Calculated properties

According to GW (G0W0@PBE), Janus SnSSe (space group P3m1) (-0.5% biaxial strain in the (0001) plane) has a calculated smallest direct gap of 1.949 eV. According to GW (G0W0@PBE), SiGeO4 (space group Cmmm) has a calculated smallest direct gap of 5.544 eV. At the HSE level, TlScCs2Cl6 (space group Fm-3m) (-0.8% isotropic strain within the (001) plane) shows a calculated smallest direct gap of 4.473 eV. At the LDA level, CuPt-ordered GaAlAs2 (space group R3m) (-1.5% uniaxial strain along [0001]) shows a calculated smallest direct gap of 0.753 eV.